Computed values

DFT (PBEsol) run on Sr2HfSnO6 [I4/m], (100)-oriented surface, 8.5 Å thick film finished: calculated E_g^dir = 2.517 eV
DFT (PBE) run on Cu3Au-type MnNi3, (111)-oriented surface, 8.2 Å thick film finished: mean nearest-neighbour distance = 2.485 Å, extent of the slab's atomic coordinates along the surface normal = 6.313 Å, minimum interatomic distance = 2.477 Å
DFT-LDA run on In3Al2P2As3 [Cm], V_Al⁰ defect (site 2 of 2), 30-site supercell (remark: doubtful: the moment doesn't fit the electron count, so bands are partly filled on this k-mesh) finished: total magnetic moment per cell = 1.58 μ_B, maximum local spin moment = 0.409 μ_B
PBE+D3(BJ) run on BiSbSe2Te [R3m] finished: elastic modulus C13 = 26.26 GPa, elastic modulus C33 = 47.83 GPa, elastic modulus C44 = 33.09 GPa, ν_H = 0.243
DFT (PBE) run on NbW3S5Se3 [Cm] (remark: doubtful: it includes the strain energy of another functional's geometry) finished: formation energy = -0.78 eV/atom
DFT (PBEsol) run on TaW2 [Fmmm], (001)-oriented surface, 20.2 Å thick film finished: surface energy per unit area = 3.49 J m⁻²
DFT (PBEsol) run on Ni2B [I4/mcm], (101) surface, 6.4 Å film finished: workfunction = 4.98 eV
DFT (PBEsol) run on disodium hydrogen phosphate [P21], Cl_O defect (site 4 of 4), 1 out of 16 finished: total magnetic moment per cell = 1 μ_B, maximum local spin moment = 0.167 μ_B